First-principles data

## A-type La2O3, nickel-for-lanthanum substitution (Ni_La), M_tot = 5 μ_B at q = +2, M_tot = 4 μ_B at q = +1
hybrid DFT (HSE06) results
remark: the same atoms are lower as another defect; the spin is unsure; the host also self-traps holes; such energies were too low in their lab check
vertical photoionisation energy for hole release from charge state +2: 1.90 eV

## anatase (TiO2), nitrogen-for-oxygen substitution (N_O), net magnetization 1 μB (q = +2), 0 μB (q = +1), metastable geometry for q = +1
hybrid DFT (HSE06) results
remark: one charge is never the lowest (negative U); it has rearranged away from the named sites; a lower electronic state was found; such energies were too low in their lab check
vertical photoionization energy for electron emission from charge state +1: 2.17 eV

## beta-Ga2O3 in C2/m, Na on Ga's site, on the Ga site with 6 O neighbours at a mean 2.00 Å, net spin 1 μB at charge +1 and 0 μB at charge 0
hybrid DFT (HSE06) results
remark: the host also self-traps holes; such energies were too low in their lab check
vertical photoionisation energy for hole release from charge state +1: 2.24 eV

## monoclinic HfO2, barium–vacancy defect pair (Ba_Hf–V_O), O site type: 3 × Hf at mean 2.08 Å, spin polarization 0 μB at q = 0 and 1 μB at q = -1
DD-r²SCAN results
remark: such values missed their lab check
vertical photoionization energy for electron emission from charge state -1: 2.81 eV

## sapphire (Al2O3), fluorine–hydrogen defect pair (F_O–H_i), net magnetization 1 μB (q = -1), 0 μB (q = -2), metastable geometry for q = -1
DD-r²SCAN results
remark: one charge is never the lowest (negative U); it has rearranged away from the named sites; such values missed their lab check
vertical photoionization energy for electron emission from charge state -2: 4.07 eV
vertical emission energy for radiative hole capture at charge state -2: 6.08 eV

## bixbyite In2O3 in Ia-3, Zn on In's site next to a vacancy of In, on the In site with 6 O neighbours at a mean 2.18 Å and the In site with 6 O neighbours at a mean 2.19 Å, net spin 3 μB at charge +1 and 2 μB at charge 0
hybrid DFT (HSE06) results
remark: the same atoms are lower as another defect; the spin is unsure; the host also self-traps holes; such energies were too low in their lab check
vertical photoionisation energy for hole release from charge state +1: 1.85 eV

## monoclinic ZrO2, nitrogen-for-oxygen substitution (N_O), O sublattice position coordinated by 3 Zr atoms, mean separation 2.09 Å, total spin magnetization 0 μB (charge state +3), 1 μB (charge state +2), metastable state of the +3 defect
hybrid DFT (HSE06) results
remark: one charge is never the lowest (negative U); a lower electronic state was found; the host also self-traps holes; such energies were too low in their lab check
vertical photoionisation energy for hole release from charge state +3: 2.14 eV